Simulation summary

With rVV10, we obtain for MoPtS<sub>4</sub> (No. 187) an electronic DOS in a window of about ±0.2 eV centered on the Fermi energy of 0.528 states/eV per atom.

Calculations on Ca<sub>2</sub>AuAs (No. 225) (ε<sub>biax</sub> = +3% in the (110) plane) with HSE06 yield a calculated minimum vertical band gap of 0.239 eV.